Computed values

According to rev-vdW-DF2, an atomically thin sheet of SnCuO2 (P4mm) (1 layer) has a formation energy of -0.90 eV/atom.
At the PBEsol level, In3AgNa2S6 (C2/m) (remark: doubtful) shows a mean electron effective mass of 0.40 m_e.
At the PBEsol level, neutral H in an interstitial position (H_i) in Si (Cmcm) (under +1% of biaxial strain in the (11-20) plane, 32-atom cell) shows a largest shift of a host atom of 0.445 Å.
At the r²SCAN level, neutral interstitial C (C_i) in 4H-SiC (P6_3mc) (72-atom cell) shows a largest shift of a host atom of 0.674 Å.
According to r²SCAN, TaP4 (101) (P4/mmm) (5.4 Å film) (remark: doubtful: it includes the strain energy of another functional's geometry) has a surface energy of 0.68 J/m2.
According to LDA, vanadium incorporated on the Mo sublattice (15-fold site) in Mo6Fe7 mu phase (16.7% V) has a density of states within about 0.4 eV of the Fermi level of 1.286 states/eV per atom, a spin polarisation near the Fermi level of -4.93 %, a net spin moment of the cell of 2.9 μB and a largest spin moment on one atom of 0.628 μB.
At the PBEsol level, InTa4Te4Se4 (001) (F-43m) (5.6 Å film) shows a work function of 4.60 eV.
At the r²SCAN level, InScN2 (P4/mmm) shows a density of 6.433 g/cm³, a mean distance to the nearest neighbour of 2.290 Å, a mean distance from In to its 6 nearest neighbours of 2.297 Å and a mean distance from Sc to its 6 nearest neighbours of 2.297 Å.